We ran DFT-r2SCAN on PtSnO4 (P2/m) and found that its net magnetic moment μ is 0.0 Bohr magnetons per atom.

We ran r2SCAN+rVV10 on 2H-AgCoO2 (P6_3/mmc) and found that its net magnetic moment μ is 0.0 Bohr magnetons per atom.

When orthorhombic Sr2Ge (Pnma) is calculated with r2SCAN+rVV10, the net magnetic moment μ is 0.0 Bohr magnetons per atom.

We ran DFT-r2SCAN on Gd2HfO5 (Cmcm) and found that its net magnetic moment μ is 0.0 Bohr magnetons per atom.

We ran DFT-r2SCAN on SrRhGe2 (Cmcm) and found that its net magnetic moment μ is 0.0 Bohr magnetons per atom.

We ran r2SCAN+rVV10 on Rb2W3O9(TeO3) (P31c) and found that its net magnetic moment μ is 0.0 Bohr magnetons per atom.

When AgHg2InSe4 (I-42m) is calculated with r2SCAN+rVV10, the net magnetic moment μ is 0.0 Bohr magnetons per atom.

When BaCaZr2O6 (Imm2) is calculated with r2SCAN+rVV10, the net magnetic moment μ is 0.0 Bohr magnetons per atom.

We ran rev-vdW-DF2 on Cs2Li2As (R-3m) and found that its net magnetic moment μ is 0.0 Bohr magnetons per atom.

We ran DFT-r2SCAN on Y3NiZn3Ge2 (P-62m) and found that its net magnetic moment μ is 0.0 Bohr magnetons per atom.

We ran DFT-r2SCAN on NaYO2 (C2/c) and found that its net magnetic moment μ is 0.0 Bohr magnetons per atom.

We ran r2SCAN+rVV10 on Pb(SeH)I (P6_3mc) and found that its net magnetic moment μ is 0.0 Bohr magnetons per atom.

We ran optB86b-vdW on Ta8Ir (R-3) and found that its net magnetic moment μ is 0.0 Bohr magnetons per atom.

We ran DFT-r2SCAN on ZnAlPS (P3m1) and found that its net magnetic moment μ is 0.0 Bohr magnetons per atom.

When Mn5Co3 (Cmmm) is calculated with DFT-r2SCAN, the net magnetic moment μ is 1.7 Bohr magnetons per atom.

When MgHg2Te3 (Cc) is calculated with r2SCAN+rVV10, the net magnetic moment μ is 0.0 Bohr magnetons per atom.

We ran DFT-r2SCAN on Nb4MoSe2S2 (C2/m) and found that its net magnetic moment μ is 0.0 Bohr magnetons per atom.

When TaNbMo (Fmm2) is calculated with r2SCAN+rVV10, the net magnetic moment μ is 0.0 Bohr magnetons per atom.

When Mg3Rh4Sb (R-3m) is calculated with DFT-r2SCAN, the net magnetic moment μ is 0.0 Bohr magnetons per atom.

We ran DFT-r2SCAN on LiTi4O8 (F-43m) and found that its net magnetic moment μ is 0.0 Bohr magnetons per atom.

When K2HgSiTe4 (I-42m) is calculated with DFT-r2SCAN, the net magnetic moment μ is 0.0 Bohr magnetons per atom.

When monoclinic FeAsO4 is calculated with r2SCAN+U, the net magnetic moment μ is 0.0 Bohr magnetons per atom.

When ZnMn2Se4 (Fd-3m) is calculated with DFT-r2SCAN, the net magnetic moment μ is 1.1 Bohr magnetons per atom.

When HgBeS2 (Pna21) is calculated with r2SCAN+rVV10, the net magnetic moment μ is 0.0 Bohr magnetons per atom.

We ran HSEsol on CsErS2 (R-3m) (remark: 4f moments left out) and found that its net magnetic moment μ is 0.0 Bohr magnetons per atom.

When Zn2WO4(SeO3) (P2_1) is calculated with DFT-HSE06, the net magnetic moment μ is 0.0 Bohr magnetons per atom.

We ran r2SCANh on BeCdGe2P4 (I-4) and found that its net magnetic moment μ is 0.0 Bohr magnetons per atom.

When Nd5Pb2Sn2 (Cmce) is calculated with DFT-r2SCAN (remark: 4f moments left out), the net magnetic moment μ is 0.0 Bohr magnetons per atom.

We ran DFT-HSE06 on Tl2CdGeTe4 (I-42m) and found that its net magnetic moment μ is 0.0 Bohr magnetons per atom.

We ran r2SCAN+U on GaV3O9 (C2/m) and found that its net magnetic moment μ is 0.0 Bohr magnetons per atom.

When Ge3P4 (P-43m) is calculated with DFT-HSE06, the net magnetic moment μ is 0.0 Bohr magnetons per atom.

We ran DFT-PBEsol on Zr3Al3C5 (P63/mmc) and found that its net magnetic moment μ is 0.0 Bohr magnetons per atom.